Simulation summary

crystal	space group	system	theory	result
cesium dibromoiodate(I)	No. 166	-	r2SCAN+rVV10	n-type DOS effective mass 1.5 m0; effective density of states in the conduction band at 300 K 4.8e+19 cm⁻³; energy difference between the first and second conduction bands 2.39 eV; mh 2.8 m0; valence band DOS mass 5.3 m0; effective density of states in the valence band at 300 K 3.1e+20 cm⁻³
CuIrTaO6	No. 102	-	r2SCAN shifted to the HSE06 gap	calculated energy difference ΔE (absorption onset minus band gap) 0.05 eV; photon energy at which the direct absorption coefficient reaches 10 μm⁻¹ 1.59 eV; α at 589 nm (direct transitions only) 55 per μm; theoretical maximum power conversion efficiency of a 0.5 μm thick solar cell from direct absorption 30.5 %
ordered K1.5Na0.5ZnSn	No. 6	Mössbauer signal from 119Sn nuclei	r²SCAN	average isomer shift relative to CaSnO3 or SnO2 1.99 mm/s
Ag3Sc3HfS8	No. 12	-	r²SCAN	number of 4d electrons per silver atom in filled states 9.8; occupied Ag 4d band centre relative to the VBM -3.19 eV; number of 3d electrons per scandium atom in filled states 1.6; number of 5d electrons per hafnium atom in filled states 2.6; number of 3p electrons per sulfur atom in filled states 4.8; occupied S 3p band centre relative to the VBM -2.90 eV